Computed values

When NO adsorbed on the clean NiSi(010) surface, indexed in the Pnma setting with b shortest (coverage 0.89 × 10¹⁴ cm⁻², molecular state) is calculated with r2SCAN+rVV10 (remark: the thin slab distorts; the surface is metastable, as it has a lower form; at best metastable, as a reacted form is lower in r2SCAN+rVV10), the shortest N-Ni bond length between adsorbate and surface is 1.91 angstrom, the shortest N-Si bond length between adsorbate and surface is 1.77 angstrom, the shortest O-Si bond length between adsorbate and surface is 1.69 angstrom and the largest Δd(N-O) on adsorption is 0.310 angstrom.
We ran rev-vdW-DF2 on CH3NC(CH3)(O)NCH3* on Ni(111) and found that its minimum adsorbate–surface N–Ni distance is 1.94 angstrom, its minimum adsorbate–surface O–Ni distance is 1.86 angstrom, its r_max(C–N), adsorbate-internal bonds is 1.54 angstrom, its intramolecular C–C bond length of the adsorbed species is 1.53 angstrom and its carbon–oxygen bond length in the adsorbate is 1.35 angstrom.